Calculated properties

α-cristobalite SiO2(101) with 4.9 single silanols per nm², reaction O-TaCl4* + GeH4 → O-TaHCl3* + GeH3Cl (ligand swap with a co-reactant; following O-H* + TaCl5 → O-TaCl4* + HCl; the grafted Ta is bonded to one O and one OH of the surface), 1.63 nm² cell by rev-vdW-DF2//r2SCAN+rVV10 (remark: not checked against measurements) -> Ea (relative to the adsorbed state) 1.07 eV, apparent activation energy (TS relative to the separated reactants) 0.82 eV, ΔE‡_rev (adsorbed products) 0.32 eV, overall reaction barrier, maximum energy rise from any state to a subsequent state, including product desorption 1.14 eV